Computed values

Crystal	Case	Functional	Remark	Result
an adlayer of EtCp on Al/Co-terminated CoAl(110)	0.91 nm² cell	r2SCAN+rVV10//rev-vdW-DF2	not checked against measurements; lies above a mixture of thinner and denser layers in rev-vdW-DF2; the slab's lower magnetic state isn't used	average formation energy per adsorbate with respect to CH4 and H2 gases, 3.3 adsorbates/nm² 6.75 eV
adlayer of N(CH3)2 on the Si-terminated (111) surface of NiSi2	cell cross-section 1.15 nm^2	rev-vdW-DF2	not checked against measurements; the surface itself rearranges; a forced packing, past saturation	mean energy of formation per adspecies at a surface density of 6.9 nm⁻², relative to CH4(g), NH3(g) and H2(g) 2.26 eV
acac overlayer on the mixed Ni/Si termination of NiSi(111)	1.54 nm² cell, acac: acetylacetonate	r2SCAN+rVV10//rev-vdW-DF2	not checked against measurements	mean energy of formation per adspecies at a surface density of 0.6 nm⁻², relative to CH4(g), H2O(g) and H2(g) 3.40 eV; mean energy of formation per adspecies at a surface density of 1.3 nm⁻², relative to CH4(g), H2O(g) and H2(g) 3.30 eV; mean energy of formation per adspecies at a surface density of 1.9 nm⁻², relative to CH4(g), H2O(g) and H2(g) 3.41 eV; mean energy of formation per adspecies at a surface density of 2.6 nm⁻², relative to CH4(g), H2O(g) and H2(g) 3.54 eV
layer of F adatoms on Si-terminated IrSi (011) (axes b < a < c)	cell cross-section 1.57 nm^2	optB88-vdW//rev-vdW-DF2	not checked against measurements; the surface itself rearranges; may be far too high, as forms that rebuild the surface were set aside	integral formation energy per adsorbate at 7.6 nm⁻², referred to gaseous F2 -3.92 eV
an adlayer of CH3C on Ru(10-11)	0.93 nm² cell	r2SCAN+rVV10//rev-vdW-DF2	-	average formation energy per adsorbate with respect to CH4 and H2 gases, 1.1 adsorbates/nm² 0.49 eV; average formation energy per adsorbate with respect to CH4 and H2 gases, 3.2 adsorbates/nm² 0.55 eV; average formation energy per adsorbate with respect to CH4 and H2 gases, 4.3 adsorbates/nm² 0.65 eV; average formation energy per adsorbate with respect to CH4 and H2 gases, 5.4 adsorbates/nm² 0.74 eV; average formation energy per adsorbate with respect to CH4 and H2 gases, 6.5 adsorbates/nm² 0.82 eV; average formation energy per adsorbate with respect to CH4 and H2 gases, 7.6 adsorbates/nm² 0.88 eV
CH/Cu(111)	cell cross-section 0.9 nm^2	RPBE//rev-vdW-DF2	the surface itself rearranges; at best metastable in rev-vdW-DF2	average formation energy per adsorbate with respect to CH4 and H2 gases, 8.9 adsorbates/nm² 2.92 eV
an adlayer of CH3C on Mo(110)	1.12 nm² cell	optB88-vdW//rev-vdW-DF2	a forced packing, past saturation	average formation energy per adsorbate with respect to CH4 and H2 gases, 11.6 adsorbates/nm² 1.87 eV
an adlayer of CN on Pt(111)	1.29 nm² cell	RPBE//rev-vdW-DF2	-	mean energy of formation per adspecies at a surface density of 10.9 nm⁻², relative to CH4(g), NH3(g) and H2(g) 3.85 eV; mean energy of formation per adspecies at a surface density of 14.8 nm⁻², relative to CH4(g), NH3(g) and H2(g) 4.36 eV
adsorbed layer of Si atoms on Ir(211)	cell cross-section 1.09 nm^2	RPBE//rev-vdW-DF2	-	average formation energy per adsorbate with respect to SiH4 and H2 gases, 12.8 adsorbates/nm² -1.01 eV
Ti adlayer on the Al-terminated Al3Ti(110) surface	cell cross-section 1.4 nm^2	r2SCAN+rVV10//rev-vdW-DF2	not checked against measurements; the surface itself rearranges; the program warned about an electronic state	mean energy of formation per adsorbate from Ti(s) at 17.9 per nm² 0.24 eV
an adlayer of OH on Si-terminated NbSi2(10-12)	1.53 nm² cell	RPBE//rev-vdW-DF2	not checked against measurements; the surface itself rearranges; at best metastable in rev-vdW-DF2; may be far too high, as forms that rebuild the surface were set aside	average formation energy per adsorbate with respect to H2O and H2 gases, 19.6 adsorbates/nm² -0.34 eV
F adlayer on the Al-terminated Al3Ta(110) surface	cell cross-section 1.4 nm^2	r2SCAN+rVV10//rev-vdW-DF2	not checked against measurements; the surface itself rearranges; may be far too high, as forms that rebuild the surface were set aside	integral formation energy per adsorbate at 15.1 nm⁻², referred to gaseous F2 -4.56 eV; integral formation energy per adsorbate at 18.6 nm⁻², referred to gaseous F2 -4.48 eV; integral formation energy per adsorbate at 20.1 nm⁻², referred to gaseous F2 -4.45 eV
an adlayer of (CH3)3CN on Mo/N-terminated β-Mo2N(001)	1.62 nm² cell	r2SCAN+rVV10//rev-vdW-DF2	not checked against measurements; the surface itself rearranges; a forced packing, past saturation	mean energy of formation per adspecies at a surface density of 4.9 nm⁻², relative to CH4(g), NH3(g) and H2(g) 3.16 eV; mean energy of formation per adspecies at a surface density of 5.6 nm⁻², relative to CH4(g), NH3(g) and H2(g) 3.78 eV
CH3C/Co(0001)	cell cross-section 0.85 nm^2	optB88-vdW//rev-vdW-DF2	not checked against measurements	average formation energy per adsorbate with respect to CH4 and H2 gases, 9.4 adsorbates/nm² 1.52 eV; average formation energy per adsorbate with respect to CH4 and H2 gases, 10.6 adsorbates/nm² 1.74 eV
adlayer of Cp on Hf/N-terminated HfN(100)	cell cross-section 1.54 nm^2	rev-vdW-DF2	not checked against measurements	average formation energy per adsorbate with respect to CH4 and H2 gases, 0.6 adsorbates/nm² 3.98 eV; average formation energy per adsorbate with respect to CH4 and H2 gases, 1.3 adsorbates/nm² 3.96 eV; average formation energy per adsorbate with respect to CH4 and H2 gases, 1.9 adsorbates/nm² 3.94 eV; average formation energy per adsorbate with respect to CH4 and H2 gases, 2.6 adsorbates/nm² 3.96 eV
adlayer of MoCp on Mo/Si-terminated tetragonal MoSi2(110)	cell cross-section 1.25 nm^2	r2SCAN+rVV10//rev-vdW-DF2	not checked against measurements	average formation energy per adsorbate at a coverage of 0.8 nm⁻², relative to bulk Mo and gas-phase CH4 and H2 5.65 eV; average formation energy per adsorbate at a coverage of 2.4 nm⁻², relative to bulk Mo and gas-phase CH4 and H2 5.31 eV; average formation energy per adsorbate at a coverage of 4.8 nm⁻², relative to bulk Mo and gas-phase CH4 and H2 6.37 eV; average formation energy per adsorbate at a coverage of 5.6 nm⁻², relative to bulk Mo and gas-phase CH4 and H2 6.79 eV
adlayer of MeCp on Sc/Si-terminated ScSi(010) (axes c < a < b)	cell cross-section 1.6 nm^2	optB88-vdW//rev-vdW-DF2	not checked against measurements	average formation energy per adsorbate with respect to CH4 and H2 gases, 0.6 adsorbates/nm² 4.17 eV; average formation energy per adsorbate with respect to CH4 and H2 gases, 1.3 adsorbates/nm² 4.14 eV; average formation energy per adsorbate with respect to CH4 and H2 gases, 1.9 adsorbates/nm² 4.18 eV; average formation energy per adsorbate with respect to CH4 and H2 gases, 2.5 adsorbates/nm² 4.25 eV; average formation energy per adsorbate with respect to CH4 and H2 gases, 3.1 adsorbates/nm² 4.58 eV; average formation energy per adsorbate with respect to CH4 and H2 gases, 4.4 adsorbates/nm² 5.12 eV
adlayer of Cp on Ni-terminated δ-Ni2Si(100) (axes b < a < c)	cell cross-section 1.57 nm^2	optB88-vdW//rev-vdW-DF2	not checked against measurements; at best metastable in rev-vdW-DF2; a forced packing, past saturation	average formation energy per adsorbate with respect to CH4 and H2 gases, 5.1 adsorbates/nm² 5.80 eV
atomic P overlayer on the Co-Si co-terminated (110) face of CoSi2	cell cross-section 1.21 nm^2	r2SCAN+rVV10//rev-vdW-DF2	not checked against measurements; lies above a mixture of thinner and denser layers in rev-vdW-DF2	average formation energy per adsorbate with respect to PH3 and H2 gases, 7.4 adsorbates/nm² -0.87 eV
atomic Rh adlayer on Al/Rh-terminated RhAl(110)	cell cross-section 1.01 nm^2	RPBE//rev-vdW-DF2	not checked against measurements; lies above a mixture of thinner and denser layers in rev-vdW-DF2	mean energy of formation per adsorbate from Rh(s) at 4.0 per nm² 0.61 eV; mean energy of formation per adsorbate from Rh(s) at 5.9 per nm² 0.60 eV; mean energy of formation per adsorbate from Rh(s) at 7.9 per nm² 0.48 eV; mean energy of formation per adsorbate from Rh(s) at 9.9 per nm² 0.39 eV; mean energy of formation per adsorbate from Rh(s) at 11.9 per nm² 0.31 eV; mean energy of formation per adsorbate from Rh(s) at 13.8 per nm² 0.23 eV
adsorbed CH3O layer on N-terminated ε-phase TaN(10-11)	cell cross-section 1.12 nm^2	r2SCAN+rVV10//rev-vdW-DF2	not checked against measurements; the surface itself rearranges; a forced packing, past saturation	mean energy of formation per adspecies at a surface density of 11.6 nm⁻², relative to CH4(g), H2O(g) and H2(g) -0.02 eV; mean energy of formation per adspecies at a surface density of 12.5 nm⁻², relative to CH4(g), H2O(g) and H2(g) 0.23 eV
an adlayer of TiCp on Si-terminated C49-TiSi2(021) (axes a < c < b)	1.36 nm² cell	rev-vdW-DF2	not checked against measurements; at best metastable in rev-vdW-DF2; a forced packing, past saturation	average formation energy per adsorbate at a coverage of 5.2 nm⁻², relative to bulk Ti and gas-phase CH4 and H2 4.52 eV
CN overlayer on ZrSi2(021) (Si termination, c < a < b)	cell cross-section 0.92 nm^2	RPBE//rev-vdW-DF2	not checked against measurements; the surface itself rearranges; at best metastable in rev-vdW-DF2; lies above a mixture of thinner and denser layers in rev-vdW-DF2; may be far too high, as forms that rebuild the surface were set aside	mean energy of formation per adspecies at a surface density of 10.9 nm⁻², relative to CH4(g), NH3(g) and H2(g) 3.12 eV; mean energy of formation per adspecies at a surface density of 14.2 nm⁻², relative to CH4(g), NH3(g) and H2(g) 3.11 eV
adsorbed layer of F atoms on Rh(211)	cell cross-section 1.07 nm^2	RPBE//rev-vdW-DF2	the surface itself rearranges	integral formation energy per adsorbate at 15.0 nm⁻², referred to gaseous F2 -2.01 eV